According to G0W0@HSE06, monoclinic Sr2BN2(N3) (space group #12) (start: HSE06) has a lowest direct HSE06+G0W0 bandgap of 4.98 eV and a smallest vertical gap relative to the band gap Eg, both from HSE06-based G₀W₀ of 0.24 eV.
According to r2SCAN+U, monoclinic TlFe(PO4)2 (space group #12) has a formation enthalpy of -2.04 eV/atom.
According to r2SCAN+rVV10, rhombohedral LiFe2RuO6 (space group #146) has a formation enthalpy of -1.60 eV/atom.
At the DFT-r2SCAN level, tetragonal Sr2ZrF8 (space group #121) shows a calculated density of 4.06 g cm⁻³, an energy relative to the most stable decomposition products of 62 meV atom⁻¹ and an atomization energy per atom of 5.62 eV/atom.
At the r2SCAN+U level, rhombohedral RbCrO2 (space group #166) shows a calculated density of 5.40 g cm⁻³ and an energy relative to the most stable decomposition products of 21 meV atom⁻¹.
At the DFT-r2SCAN level, CuMgNi3O5 (space group C2/m) shows a largest local moment of 1.60 μ_B, a magnetic polarization J of 0.00 T and an energy change from FM to the most stable non-FM ordering of -148 meV per magnetic atom.
At the r2SCAN+rVV10 level, tetragonal K2LiLuBi2 (space group #115) shows a formation enthalpy of -0.73 eV/atom.
At the DFT-r2SCAN level, tetragonal LiFePd2 (space group #123) shows a formation enthalpy of -0.26 eV/atom.
At the DFT-r2SCAN level, orthorhombic K2BaWO5 (space group #44) shows a cell volume per atom of 16.5 Å³ per atom.
According to DFT-r2SCAN, rhombohedral TaCo3 (space group #166) has a magnetic moment of 0.47 μB/atom.
At the r2SCAN+rVV10 level, monoclinic LiAgB2O4 (space group #4) shows a calculated electronic band gap of 2.28 eV.
According to r2SCAN+U, CePO4 (space group Cmcm) has a formation enthalpy of -3.35 eV/atom. When CePO4 (monazite, P21/c) is measured, the formation enthalpy is -3.3556 eV/atom (298 K).